Calculated properties

Q: What does PBE give for Mo6 S8 Sr1 (No. 148)?
A: The formation energy from the elements is -0.92 eV atom⁻¹.

Q: What does PBE give for La2Lu4O9 (C2/m)?
A: The atomic volume is 14.4 A^3/atom.

Task: estimate the HSE06 under pressure (with r2SCAN's cells and pressures) result for F6 Tl1 V1 (No. 132).
Answer: derivative of the minimum direct HSE06 bandgap with respect to ln V 7.21 eV

Q: What does r2SCAN give for LiSc2AuSn2 (I-42d)?
A: The modulus of rigidity is 37.9 GPa and the E is 97 GPa.

Q: What does PBE give for Cr1 Rb2 S4 (No. 12)?
A: The atomic volume is 31.5 A^3/atom.

Q: What does r2SCAN give for F18 Pb3 Ti4 (No. 148) (remark: the magnetic order is undecided)?
A: The maximum local magnetic moment is 0.71 μ_B and the volume magnetization μ0M is 0.12 T.

Task: estimate the r2SCAN+U result for CrAs3O6 (Aem2).
Answer: formation energy from the elements -1.53 eV atom⁻¹

Q: What does PBE give for B4 Ce1 Ir1 Os3 (No. 3)?
A: The atomic volume is 12.9 A^3/atom.

Task: estimate the r2SCAN result for Fe4 Ga2 Ge2 Mn2 Sc1 Si2 (No. 71).
Answer: density 6.88 g/cm3, cohesion energy 4.32 eV atom⁻¹ and DOS(EF) 0.25 per eV per atom

Task: estimate the r2SCAN result for Cu1 Ga4 Ni1 S8 (No. 1).
Answer: formation energy from the elements -0.67 eV atom⁻¹

Task: estimate the r2SCANh result for KCaP (F-43m).
Answer: magnetic moment per atom 0.00 μ_B/atom

Task: estimate the HSE06 result for F6 Lu1 Y1 (No. 174).
Answer: calculated electronic band gap 10.50 eV

Task: estimate the r2SCAN+rVV10 result for ordered K₀.₅Na₀.₅FeSe₂ (No. 82).
Answer: maximum local magnetic moment 3.48 μ_B, volume magnetization μ0M 0.00 T and ferromagnetic stabilization energy relative to the lowest competing magnetic order -438 meV per magnetic atom

Q: What does r2SCAN give for Cs2HfF6 (P-3m1)?
A: The formation energy from the elements is -3.72 eV atom⁻¹.

Q: What does r2SCAN+rVV10 give for RhNbI7 (C2/m)?
A: The atomic volume is 33.5 A^3/atom.

Task: estimate the r2SCAN result for ordered Ca₃W₀.₅Mo₀.₅O₆ (No. 148).
Answer: density 4.28 g/cm3, formation energy with respect to competing phases 1 meV per atom and cohesion energy 6.01 eV atom⁻¹